Pd substituting for Rh in Rh [Fm-3m] (1 in 27) was studied in PET-OMAD-S (machine-learned potential), where its substitution energy E_sub equals 0.3 eV.
Within MACE-MPA-0+D3(BJ) (machine-learned potential), Mg4ZnO5 [I4/mmm, no. 139] is found to have a V/N of 9 Å³ per atom.
the niobium phosphide (110) surface [I41md, no. 109] (8.3 Å thick layer) was studied in SCAN, where its electron affinity equals 3.9 eV.
Within SevenNet-l3i5 (machine-learned potential), Se substituting for S (Se_S) in lautite (CuAsS) [Pnma, no. 62] (substituted fraction x = 1/8) is found to have a substitution energy E_sub of 0.1 eV.
Within DFT-PBE, HfTiSi2 [Pmn21] (remark: doubtful: it includes the strain energy of another functional's geometry) is found to have a formation energy from the elements of -0.8 eV per atom.
Ag substituting for Au (Ag_Au) in AuSbTe2 [R3m, no. 160] (substituted fraction x = 1/7) was studied in PBE+D3(BJ) (remark: doubtful), where its substitution energy E_sub equals 0.4 eV.
KLaZr2O6 [P4/mmm, no. 123] was studied in r²SCAN+D3(BJ)-ATM, where its calculated E_gap equals 3.6 eV.
Within PBEsol+D3(BJ), Pb substituting for K (Pb_K) in potassium tetrafluoroaluminate [I-4m2, no. 119] (substituted fraction x = 1/8) is found to have a net spin magnetisation per cell of 1 μB and a maximum spin magnetic moment on a single atom of 0.237 μB.
Ni substituting for Co in CsCl-type CoSi [Pm-3m] (1 in 16) was studied in DFT-r2SCAN (remark: doubtful: the average over energy may be far from the value at the Fermi level itself, and can even change the other way), where its density of states within about 0.4 eV of the Fermi energy equals 0.325 states/eV per atom and its spin polarization ratio near the Fermi energy equals -34.19 %.
A neutral Ga vacancy (V_Ga) in a sheet of nickel gallium sulfide (supercell of 28 atoms) was studied in DFT-PBE (remark: doubtful), where its workfunction equals 6.2 eV.
Within DFT-PBE, ZrTaC2 [P4/mmm, no. 123] is found to have a formation energy from the elements of -0.8 eV per atom.
Zn substituting for B (site 4 of 4) in AlB4N4P [R3m] (1 in 16) was studied in DFT-PBEsol, where its density of states within about 0.4 eV of the Fermi energy equals 0.072 states/eV per atom.